Simulation summary

At the HSEsol level, RhIr2 (space group I4/mmm) (on the lattice of RhCu2) shows a calculated band gap of 0.00 eV.